First-principles data

r2SCAN+rVV10 run on monoclinic Nb4Au (C2/m, no. 12), (001) slab, thickness t = 16.2 Å finished: γ_surf = 2.53 J/m^2
LDA run on TiWN (I41md), (110) surface, 4.5 Å film (remark: doubtful: it includes the strain energy of another functional's geometry) finished: γ_surf = 3.29 J/m^2
rev-vdW-DF2 run on HfIrAl2 (Cmcm), (010) surface, 14.3 Å film (remark: doubtful: it includes the strain energy of another functional's geometry) finished: γ_surf = 2.12 J/m^2
PBEsol run on Ti5Cu (Cmmm), (100) surface, 6.0 Å film finished: γ_surf = 1.97 J/m^2